{"formula": "C2 Si1 W1", "sg": "P3m1", "case": "+0.75% biaxial strain in the (0001) plane", "xc": "DFT-PBEsol", "atomic volume [Å³/atom]": 11.6}
{"formula": "AuCuSnBi", "sg": "P3m1", "case": "+1% biaxial strain in the (11-20) plane", "xc": "DFT-PBE", "lowest optical-branch frequency at the BZ center (negative for an imaginary mode) [cm^-1]": 66.20}
{"formula": "TiCu", "sg": "R-3m", "xc": "PET-OMat-S (machine-learned potential)", "remark": "without LO-TO splitting", "highest phonon wavenumber at q = 0 (without LO–TO splitting) [cm^-1]": 243}
{"formula": "Ca5 O1 Te4", "sg": "I4/mmm", "xc": "SevenNet-l3i5 (machine-learned potential)", "lowest optical-branch frequency at the BZ center (negative for an imaginary mode) [cm^-1]": -191.9}
{"formula": "Ag1 Co1 O2", "sg": "P4/mmm", "xc": "BLYP", "remark": "not the ground state", "magnetic moment per atom [μB/atom]": 0.79}
{"formula": "Au1 Gd2 Sn4", "sg": "P-4m2", "xc": "DFT-PBE", "magnetic moment per atom [μB/atom]": 2.00}
{"formula": "Ge3 Si2 Sn1", "sg": "Imm2", "xc": "SevenNet-0 (machine-learned potential)", "atomic volume [Å³/atom]": 24.1}
{"formula": "Bi1 K2 Nb1 O6", "sg": "Fm-3m", "xc": "SevenNet-l3i5 (machine-learned potential)", "lowest optical-branch frequency at the BZ center (negative for an imaginary mode) [cm^-1]": 46.90}